Computed values

Compound & System & Theory & Remark & Sublimation energy at 0 K without ZPE [kJ mol⁻¹] & Δ_subH at 298 K [kJ mol⁻¹] & Change in D4 dispersion energy on sublimation (static, gas minus crystal) [kJ mol⁻¹] \\
\hline
solid GeI4 & molecular crystal, space group Pa-3, 8 formula units per primitive cell, hypothetical packing copied from the Si analogue & PBE0-D4//rev-vdW-DF2 & the same calculation in rev-vdW-DF2 missed its lab check on differences between like compounds & 100.4 & 95.5 & 108.5 \\